r2SCAN predicts that V₉Ir [C2/m] has a computed VBM–CBM gap of 0.00 eV.
r²SCAN+D3(BJ) gives Ti₄GeSe₁₀ [P-3m1] a computed VBM–CBM gap of 0.00 eV.